DFT results

Sb_3/4H-SiC(0001) with each topmost Si atom capped by one H (most stable structure located, not reacted with the substrate) was studied in PBEsol (remark: the same calculation in r2SCAN+rVV10 missed its lab check; rests on an intact structure that is metastable against reacting with the surface), where its binding energy per atom relative to isolated adatoms (positive = bound) equals 2.02 eV and its ΔE for detaching one adatom to infinite separation on the surface equals 2.63 eV.

SiH2(NEt2)2 adsorbed on bare Pt(111) (molecular adsorption, coverage 0.60 nm⁻²) was studied in r²SCAN+rVV10 (remark: at best metastable, as a reacted form is lower in r2SCAN+rVV10), where its Bader charge on the adsorbate (net, positive for electron loss) equals 0.38 e and its ΔΦ_ads equals -1.15 eV.

Within r2SCAN, an O atom (bonded to 2 In, 1 Ga and 1 Zn; to 1 In, 1 Ga and 1 Zn without the defect; 3.79 Å from the defect) at an O vacancy holding one H (charge +1; as H on metal; the missing O was bonded to 1 In, 1 Ga and 1 Zn; nearest metals Zn at 1.9 Å, In at 2.2 Å, In at 3.0 Å, Zn at 3.1 Å and Zn at 3.1 Å) in amorphous In-Ga-Zn oxide (In:Ga:Zn = 2:1:3) (remark: such values missed their lab check; a learned potential made the glass; includes a lasting rearrangement of the glass) is found to have a ¹⁷O quadrupole coupling C_Q (eQV_zz/h) of 3.36 MHz and an EFG tensor asymmetry of 0.39.

a regular Hf–O bond near the HfO2/In-terminated InAs(001) interface (3.2 Å into the amorphous HfO2 from interface 1, the upper cation-terminated (001) face of InAs against HfO2, total charge 0, reaction: among the atoms of Hf-O + H2, a step that breaks In-O, In-O, O-Hf, O-Hf, Hf-O and H-H and forms In-O, In-H, O-Hf, O-H, O-Hf, Hf-O and Hf-O) was studied in HISS (remark: one path at one site in one model; not checked against measurements), where its reaction energy (negative = exothermic) equals 0.41 eV.

Within r²SCAN on r²SCAN+rVV10 geometries, a free-standing HfO2 slab (parent phase: monoclinic P21/c, orientation: (001), cation layers: 6) (2×1 cell, bare, 1 Al on Hf sites and 1 F on O sites per 53 Å² cell, dopants in the outermost cation layer) (remark: not checked against measurements; includes a lasting rearrangement of the host) is found to have an E_sol per Al (corundum + HF → monoclinic HfO2 + H2O) of -1.774 eV per Al and a vacuum-level offset of the doped film minus that of the undoped film (dopant-side face relative to the opposite face) of 0.61 eV.

Within r2SCAN, the Zn-F pair (Zn_{Ga}–F_{i}) in GaN (charge state 0) is found to have an average partial charge from Bader analysis of 2 gallium atoms 3.1 Å away from the defect center of 1.65 e, an average partial charge from Bader analysis of 2 gallium atoms 3.3 Å away from the defect center of 1.61 e, a Bader partial charge q on one gallium atom lying 3.4 Å from the defect center of 1.61 e, a Bader partial charge q on one nitrogen atom lying 3.4 Å from the defect center of -1.60 e, an average partial charge from Bader analysis of 2 gallium atoms 3.6 Å away from the defect center of 1.60 e and a Bader partial charge q on one nitrogen atom lying 3.6 Å from the defect center of -1.61 e.

The band of the rock of CH3 bonded to C (mixed with the rock of CH3 bonded to N; the lower in wavenumber of 2 such; one mode per cell) at the reacting site after the step O-H* + (O)2Hf(NEtMe)2* → (O)3Hf(NEtMe)* + HNEtMe (earlier: Hf(NEtMe)4 binds at O-H and loses NEtMe as HNEtMe, then the grafted group loses NEtMe as HNEtMe to another O-H) on amorphous SiO2 with a surface OH density of 4.1 nm⁻² (lateral cell size 1.5 nm²) was studied in rev-vdW-DF2 (remark: such values missed their lab check in r2SCAN+rVV10; one small patch, and a learned potential made the glass; the product may have lower forms), where its harm. freq. equals 1068 cm⁻¹.

Within PBEsol, Hf0.5Zr0.5O2, o-phase, Pbca, antipolar (film constrained in plane to the (101) net of the polar phase, biaxially strained by -3%, own lowest-energy orientation, alloy modeled by one Hf16Zr16O64 SQS) (remark: not checked against measurements) is found to have an energy relative to the polar o-phase (Pca2_1) film of -28.2 meV per formula unit.

An O atom (bonded to 1 In and 2 Ga at 1.85 to 2.15 Å) in a-InGaO (In:Ga = 1:2) (quenched, defect-free, sample ID 3) was studied in HSE06 on r²SCAN geometries (remark: such values missed their lab check; a learned potential made the glass), where its ¹⁷O quadrupole coupling C_Q (eQV_zz/h) equals 6.42 MHz.

Within ωB97X-D3(BJ), an intermediate in the gas-phase protonolysis reaction IrClF5 + HCl → IrCl2F4 + HF (quartet, whose only reacting bonds are the old Ir-F and the new H-F) is found to have a H–F distance (bond formed in the reaction) of 0.98 Å and a Mayer bond order (MBO) of the H–F bond created during the reaction of 0.77.

Within r²SCAN+rVV10, a metal–ferroelectric–metal stack (P4mm PbTiO3 (001) film, CoAl (001) electrodes with Co termination, short-circuited) (thickness 16 cation planes, TiO2 at the lower interface and PbO at the upper, CsCl-type CoAl electrodes at the film's in-plane lattice constant, abrupt interfaces, one domain, P↑ pointing at the top interface, planes counted from the bottom, the interface P points away from) (remark: not checked against measurements) is found to have an avg. cation Bader charge, cation plane no. 1 of 2.21 e, an avg. cation Bader charge, cation plane no. 2 of 1.44 e, an avg. cation Bader charge, cation plane no. 3 of 2.30 e, an avg. cation Bader charge, cation plane no. 4 of 1.43 e, an avg. cation Bader charge, cation plane no. 5 of 2.30 e and an avg. cation Bader charge, cation plane no. 6 of 1.43 e.

Within DD-PBE0 on HSE06 geometries, the Sc-vacancy pair (Sc_{Mg}–V_{O}) in MgO (charge 0, spin 1/2, about C2v symmetry, nucleus: O with 6 Mg at 2.09 to 2.13 Å, 3.61 Å from the atom with the most spin, mean of 4 alike) is found to have an isotropic hyperfine interaction with the oxygen-17 nucleus of -9.64 MHz, a ¹⁷O anisotropic HFCC A_aniso (A∥ = A_iso + 2A_aniso) of -1.21 MHz, a C_Q(¹⁷O) of -0.09 MHz and a N↑ − N↓ in the atom's Voronoi cell of 0.008 electrons.

the clean Mo(100) surface after uptake of 2.5 H atoms/nm² (lateral cell area of 0.79 nm²) was studied in r²SCAN+rVV10 (remark: r2SCAN+rVV10's magnetism here may be an artefact), where its mean net atomic charge (Bader) of added H with 2 Mo neighbours equals -0.48 e and its d_H-Mo (avg.), added H bound to 2 Mo equals 1.911 Å.

the reaction Ru(Me-amd)2(CO)2* → Ru(Me-amd)(CO)2* + Me-amd* on Ru(10-15) precovered with 5.9 CO per nm² (1.69 nm² cell, Me-amd: N,N'-dimethylacetamidinate) was studied in harmonic transition-state theory on optB88-vdW//rev-vdW-DF2 (remark: the same calculation in rev-vdW-DF2 missed its lab check on clean surfaces' barriers; may be too fast, as any rise to the separated fragments isn't counted), where its log10 k_fwd (s⁻¹) at 200 °C equals 11.2, its log10 k_fwd (s⁻¹) at 300 °C equals 11.5 and its log10 k_fwd (s⁻¹) at 400 °C equals 11.8.

A surface O atom (bonded to Al, and to W of the adsorbate; 0.8 Å above the adsorbate-free surface's top heavy atom) beside intact adsorbed WOCl4 on clean α-Al2O3(0001) slab (0.73 nm⁻² coverage) was studied in r²SCAN+rVV10 (remark: partly dissociated, with a bond stretched by over 18%; at best metastable, as a reacted form is lower; a bond of the surface opens), where its bond length d(O-Al) equals 1.88 Å and its surface–adsorbate O–W bond length equals 1.81 Å.

A surface Hf atom (bonded to 4 F and 4 O, and to N of the adsorbate; 2.5 Å below the adsorbate-free surface's top heavy atom) beside intact adsorbed benzotriazole on fluorinated (-111) facet of m-HfO2 (θ_F = 18.3 nm⁻²) (0.76 nm⁻² coverage) was studied in HSE06 ΔSCF on r²SCAN+rVV10 geometries (remark: its lab check passed, but had no case like this; the surface is metastable, as it has a lower form; a bond of the surface opens; less sure for a transition metal in a compound), where its Hf 4f7/2 relative binding energy (substrate line set to zero) equals 1.10 eV.

The Mg-H pair (Mg_{Ga}–H_{i}) in GaAs (M_tot = 1 μ_B at q = -1, M_tot = 0 μ_B at q = -2, metastable state at q = -1) was studied in HSE06 (remark: one charge is never the lowest (negative U); the pair isn't bound at some charges; depends on the cell's size; such barriers missed their lab check, and real ones can be far lower), where its height of the crossing point above the initial-state minimum in the configuration coordinate diagram, electron capture at q = -1 equals 0.60 eV.

Within r²SCAN on r²SCAN+rVV10 geometries, an O atom (in C2H3O2; bonded to C, and to 2 Y of the surface) of reacted acetic acid (split into C2H3O2 (on Y) and H (on O)) on hydroxylated bixbyite Y2O3(111), with 3.1 bridging OH per nm² (coverage 0.52 per nm²) (remark: other products may be lower) is found to have a Bader charge on O in the ground state of -1.33 e, a QTAIM charge of O in the presence of the core hole, including the hole's charge of -0.76 e and a Bader electron gain ΔN of the adsorbate in response to core ionization (overestimates the transferred charge) of 0.14.

A Mg-for-Ti substitution in anatase (TiO2) (spin-polarized, total moment 2 μB at charge state +2 and 1 μB at charge state +1) was studied in r²SCAN + one-dimensional multiphonon theory with HSE06 coupling (remark: the same atoms are lower as another defect; one charge would lose its carrier to a band; from an extrapolated curve; other routes probably dominate; such values missed their lab check badly, and real capture can be far faster), where its σ_n(T = 300 K) for direct multiphonon capture of an electron at a defect of charge +2 equals 1e-21 cm².

Within LAK on r²SCAN geometries, a Ga atom (bonded to 4 O; to 5 O without the defect; 2.15 Å from the defect) at an O vacancy holding one H (charge +1; as H on metal; the missing O was bonded to 1 In and 2 Ga; nearest metals Ga at 1.6 Å, In at 2.1 Å, Ga at 2.1 Å, In at 3.5 Å and Ga at 3.7 Å) in a-InGaO (In:Ga = 1:1) (remark: such values missed their lab check; a learned potential made the glass) is found to have a quadrupole interaction constant C_Q of the ⁷¹Ga nucleus of -10.5 MHz.

Within HSE06 + transition-state theory with r²SCAN prefactors, interstitial H in amorphous In-Ga-Sn-Zn oxide (In:Ga:Sn:Zn = 2:1:1:2) (145-atom sample no. 5) (remark: a learned potential made the glass; the activation energy is too high, to judge by measurements on In-Ga-Zn oxides) is found to have a log10 diffusion coefficient (cm²/s) of the defect with charge +1 at T = 100 °C of -18.5, a log10 diffusion coefficient (cm²/s) of the defect with charge +1 at T = 200 °C of -14.8, a log10 diffusion coefficient (cm²/s) of the defect with charge +1 at T = 300 °C of -12.4 and a log10 diffusion coefficient (cm²/s) of the defect with charge +1 at T = 400 °C of -10.7.

The band of the O-H stretch of weakly hydrogen-bonded OH bonded to Hf and two La (one mode per cell) at the reacting site after the step O-H* + O-HfCl3* → (O)2HfCl2* + HCl (earlier: HfCl4 binds at O-H and loses Cl as HCl) on hydroxylated h-La2O3(0001) (10.0 OH nm⁻²) (lateral cell size 1.2 nm²) was studied in PBEsol (remark: such values missed their lab check in r2SCAN+rVV10; one of several forms of this termination; the product may have lower forms), where its harm. freq. equals 3319 cm⁻¹.

CoCl on the Al/Co-terminated CoAl(110) surface at an initial Co adatom coverage of 17.6 nm⁻² (simulation cell of 0.91 nm² in the surface plane) was studied in rev-vdW-DF2 (remark: this method missed its lab check on clean surfaces; an adsorbed state may be short-lived; the program warned about an electronic state), where its adsorption energy relative to that on the clean surface (positive = destabilized) equals -0.32 eV.

Within HSE06, Si substituting for Al near the a-Al2O3/a-InGaZn4O7 interface (at a depth of 0.5 Å in amorphous Al2O3 from interface 1, 5-fold coordinated by O) (remark: one site in one model) is found to have a net spin magnetic moment in charge state +1 of 0.00 μ_B, a nearest-neighbor distance of the Si atom, to O, charge state +1 of 1.638 Å and an IAO partial charge on Si (charge state +1) of 1.75 e.

An Ir-for-Ta substitution in orthorhombic Ta2Bi2SrO9 (Cmc21) (Δμ_i = 0 for all elements, relative to the elemental phases) was studied in r²SCAN with HSE06 band edges (remark: not checked against measurements), where its defect formation energy at mid-gap equals 8.69 eV and its lowest-formation-energy charge state at midgap equals 0.00 e.

Within PBEsol, Mn diffusion along the Σ7 (111) twist grain boundary in fcc Cu (remark: the same calculation in r2SCAN missed its lab check) is found to have a ΔE for moving the solute from its most stable bulk Cu site to the segregation site (negative = downhill) of -0.02 eV.

Within harmonic transition-state theory on r²SCAN+rVV10//rev-vdW-DF2, the reaction CH2NH2* → CH2* + NH2* on Al/Cu-terminated θ-CuAl2(101) (remark: the same calculation in rev-vdW-DF2 missed its lab check on barriers) is found to have a log10 k_fwd (s⁻¹) at 200 °C of 0.9, a log10 k_fwd (s⁻¹) at 300 °C of 3.2, a log10 k_fwd (s⁻¹) at 400 °C of 4.9 and a log10 of the reverse rate constant in s⁻¹ at 300 °C, per site at unit coverages of -3.3.

Within r2SCAN, the N-vacancy pair (N_{O}–V_{Sc}) in bixbyite Sc2O3 (charge -3, C1 symmetry, further mode above the host's phonon bands: the 2nd highest of 2 calculated, largest on an O with 3 Sc as neighbours) (remark: the defect has a further local mode, which wasn't calculated) is found to have a harm. freq. of 730 cm⁻¹.

Within r²SCAN+rVV10//rev-vdW-DF2, HfI4* on Hf/N-terminated HfN(100) (remark: the same calculation in rev-vdW-DF2 missed its lab check) is found to have an E_ad (negative = bound) of -5.50 eV and a formation energy with Hf(s), HI(g) and H2(g) as reference states of -10.81 eV.

An added F atom (bonded to 1 Al at 1.95 Å and 2 Hf at 2.28 to 2.30 Å; 1.8 Å into the amorphous HfO2 from the electrode's outer plane) at F on O's site (1.8 Å into the amorphous HfO2 from the electrode's outer plane) in a stack of HfO2 (amorphous) contacted on both sides by Ti3AlC(001) was studied in r2SCAN (remark: one small model of the interface; the stack's own moments are left out), where its Bader charge on F in the ground state equals -0.93 e and its number of extra electrons on the core-ionised atom in bands within approximately 1 eV of the Fermi level equals 0.00.

Within r²SCAN+rVV10, the etch step (*Ge)2(*GeI)GeI + HI(g) → (*Ge)(*GeI)GeI2 + *GeH (HI breaking the Ge-Ge back bond) on (2×1) Ge(100) with one iodine atom chemisorbed on each atom of the surface dimers (periodic slab with a lateral area of 1.28 nm²) (remark: its k-points omit Γ, so the gap may be too wide) is found to have a calculated E_g of the thin slab before reaction, surface states included of 1.13 eV, a calculated electronic gap of the thin slab model at the TS geometry, counting surface states of 0.62 eV and a calculated HOMO–LUMO gap of the thin slab with the reaction products adsorbed, including surface states of 1.03 eV.

A Zn atom (with a share of the trapped electrons; neighbours O at 1.96, 1.98 and 2.07 Å; nearest metal In at 2.62 Å; 3.88 Å from the defect) at interstitial H (charge -1; as a hydroxyl; nearest metals Zn at 2.5 Å, In at 2.6 Å, In at 2.6 Å, Zn at 2.7 Å and In at 2.9 Å) in a-InZnO (In:Zn = 2:1) was studied in HSE06 on r²SCAN geometries (remark: such values missed their lab check; a learned potential made the glass; it may ionize in a larger cell; metals trap two of the electrons, and in HSE06 such forms are almost never as stable as charge +1; includes a lasting rearrangement of the glass; the sign means little, as η is near 1), where its nuclear quadrupole coupling constant C_Q of ⁶⁷Zn equals 15.7 MHz and its EFG tensor asymmetry equals 0.99.